C2H2 adsorbed on Si(100)-(2×1), with one H on each dimer atom, coverage 0.85 per nm², intact by r²SCAN+rVV10 (remark: at best metastable, as a reacted form is lower in r2SCAN+rVV10) → adsorption-induced change in vacuum level, ΔE<sub>vac</sub> -0.01 eV
otherwise clean (10-10)-oriented In<sub>0.25</sub>Ga<sub>0.75</sub>N surface, reaction Mg(C5H5)2(g) + NH2* → NH(MgC5H5)* + C5H6(g) (exchange with a surface group; the two bonds swap partners) at a surface Ga atom, neighbouring N site occupied by H, cell area 1.39 nm² by r²SCAN+rVV10 (remark: one random arrangement of the alloy) → zero-point vibrational energy (ZPVE) correction to the reaction energy between separated reactants and separated products -0.04 eV
fcc Cu(111) / AlAu2-terminated P21/m AuAl(101) junction, stacking from bottom to top, 11:2 coincidence cell, strain ≤ 2.1%, close-packed rows rotated by 7° from one crystal to the next by LAK + Landauer transport (remark: the same calculation in r2SCAN missed its lab check on sharp joins of pure metals; an idealized interface) → specific resistance (resistance × area) 0.941 fΩ m², average reflection probability R for electrons incident from the lower Cu side 60.4 %, R̄ for electrons incident from the upper AuAl 23.0 %, Landauer conductance per unit cross-sectional area 0.4426 ×10¹⁵ S/m²
In-Ga-Zn oxide (amorphous, 2:1:1 metal atomic ratio), In atom (bonded to 5 O; 2.56 Å from the defect) at interstitial H (charge -1; as a hydroxyl; nearest metals In at 2.5 Å, Zn at 2.5 Å, In at 2.6 Å, In at 2.6 Å and Zn at 2.7 Å) by HSE06 on r²SCAN geometries (remark: such values missed their lab check, which had only other elements; a learned potential made the glass; metals trap two of the electrons, and in HSE06 such forms are almost never as stable as charge +1) → nuclear quadrupole interaction constant C_Q(¹¹⁵In) -120 MHz
lone rhodium adatom at an A step on Rh(111) whose edge has silicon in every second site by transition-state theory on RPBE with PBEsol's prefactor (remark: the same calculation in r2SCAN+rVV10 missed its lab check on barriers; the adatom is metastable, as it's lower once it enters or rearranges the surface; the added element's arrangement is assumed; only a scale, as the barrier is under 3 kT) → adatom jump rate per path on the terrace at 250 °C 1.3e+11 s⁻¹, adatom jump rate per path on the terrace at 400 °C 2.4e+11 s⁻¹
amorphous In-Ga-Zn oxide (In:Ga:Zn = 2:3:1), O vacancy (charge +1; the missing O was bonded to 2 In and 1 Ga; nearest metals Ga at 1.6 Å, In at 2.5 Å, In at 2.6 Å, Zn at 2.9 Å and Ga at 2.9 Å) by HSE06 (remark: not checked against measurements; a learned potential made the glass) → E(q) − [E(q+1) + E(q−1)]/2 (positive means charge state q is never stable) 0.71 eV
the aqueous cleavage of the Si-N bond of Si(OH)3-N(SiH3)2 (a cluster model of silicon nitride) by F⁻ with NH4⁺, 3 further explicit waters, etchant at 1 mol/L, its parts already together, associative path by PBE0-D3(BJ)/SMD//B3LYP-D4 (remark: this method missed its lab check; ωB97M-V's Si-N barriers are far below those from measured etch rates) → overall free-energy barrier ΔG‡ (25 °C, largest climb from the reactants or any earlier minimum) 56.5 kJ/mol, log10 of the Eyring rate constant per bond (s⁻¹) at 25 °C and 1 M preassociated etchant 2.9
the reaction SiCl(CH3)2* → Si(CH3)2* + Cl* on Cu(111) by r²SCAN+rVV10//rev-vdW-DF2 (remark: the same calculation in rev-vdW-DF2 missed its lab check) → activation energy from the adsorbed reactant 0.20 eV
the aqueous reaction H3PO4 + InCl2(PH2)(H2O) → P(O)(OH)2(OInCl2(H2O)) + PH3, undissociated molecules at 1 mol/L in pure water, no explicit solvent by PBE0-D3(BJ)/SMD//B3LYP-D4 (remark: checked against only a few measurements) → free energy of reaction ΔG<sub>r</sub> (T = 25 °C) 0.4 kJ/mol
noncentrosymmetric orthorhombic Pca2₁ polymorph of HfO<sub>2</sub>, (011) film at 0% in-plane biaxial strain, single-domain switching, cross-plane oxygen motion through Pbcm by GGA-PBEsol (remark: the same calculation in r2SCAN+rVV10 missed its lab check; real films switch at far lower fields) → intrinsic coercive field for forward switching, from the steepest slope of the energy path 18.2 MV/cm, intrinsic coercive field for backward switching, from the steepest slope of the energy path 18.2 MV/cm
pristine W(110), reaction HfCl4 → HfCl3* + Cl* at a full inhibitor layer of 1,3-diisopropylimidazol-2-ylidene (bound by IiPr → C9H15N2* + ½ H2; 1.3 per nm²), 1.48 nm² periodic slab model by r²SCAN+rVV10 → Bader charge of the reacting W atom at the transition state 0.02 e, Bader charge of the reacting Hf atom at the transition state 1.84 e, Bader charge of the reacting Cl atom at the transition state -0.68 e
amorphous SiO<sub>2</sub> film surface with an areal OH density of 4.1/nm², tetrakis(tert-butoxo)hafnium adsorbed on a full inhibitor layer of (dimethylamino)trimethylsilane (bound by SiMe3(NMe2) + H* → SiC3H9* + C2H7N; 2.8 per nm²), 1.45 nm² periodic slab, gas held at 10 Pa by transition-state theory on r²SCAN+rVV10 (remark: not checked against measurements; one patch of a glass that a learned potential made; the slab has a lower form; with estimated vibrations) → log₁₀ of the equilibrium fractional surface coverage of the undissociated molecule at 250 °C, reactions excluded -10.0